First-principles data

1. Hf4Se7Te [P3m1], neutral Te interstitial, 36-atom cell: HSE06+D3(BJ) density of states within about 0.4 eV of the Fermi level 0.069 states/eV per atom
2. V6FeIr [No. 200], neutral Ir on the Fe site, periodic cell with 32 atoms: r²SCAN density of states within about 0.4 eV of the Fermi level 0.689 states/eV per atom
3. PdNiAuIn [No. 47], neutral Ni on the In site, periodic cell with 32 atoms: r²SCAN density of states within about 0.4 eV of the Fermi level 0.602 states/eV per atom, spin polarisation near the Fermi level -23.04 %, net spin moment of the cell 1.768 μB, largest spin moment on one atom 1.024 μB
4. ordered Ge2.5Si1.5C3 [No. 8], Bi-for-Ge substitution (site 4 of 5), substitution level 1/15: PBEsol density of states within about 0.4 eV of the Fermi level 0.152 states/eV per atom
5. Ni2Ge [P-62m], Al substituting for Ge (site 1 of 2), 1 in 9: PBEsol density of states within about 0.4 eV of the Fermi level 0.600 states/eV per atom
6. Sr2MgIr4Sb3 [No. 115], neutral interstitial Mg, periodic cell with 30 atoms: LDA density of states within about 0.4 eV of the Fermi level 0.501 states/eV per atom
7. Cr3Si-type Mo3Si, In-for-Si substitution, doped with 25% indium: MS1 density of states within about 0.4 eV of the Fermi level 0.473 states/eV per atom
8. RuSn2 [No. 140], Cd-for-Ru substitution, substitution level 1/8: PBEsol density of states within about 0.4 eV of the Fermi level 0.522 states/eV per atom
9. Pt2PdCu3 [No. 123]: HSE06 density of states within about 0.4 eV of the Fermi level 0.468 states/eV per atom
10. ZrTaC2 [P3m1]: HSEsol+SOC density of states within about 0.4 eV of the Fermi level 0.212 states/eV per atom
11. Cu3Sn [No. 194], Pb-for-Cu substitution, substitution level 1/18: v2-sregTM density of states within about 0.4 eV of the Fermi level 0.267 states/eV per atom
12. MgZrPdIn [No. 216]: r²SCAN density of states within about 0.4 eV of the Fermi level 0.386 states/eV per atom